First-principles data

NiAl5 (P4/mmm), (110) surface, 7.9 Å film by r2SCAN meta-GGA -> workfunction 4.5 eV
Sc4AuGa3 (P4/mmm), (110) surface, 7.1 Å film by r2SCAN meta-GGA -> workfunction 4.0 eV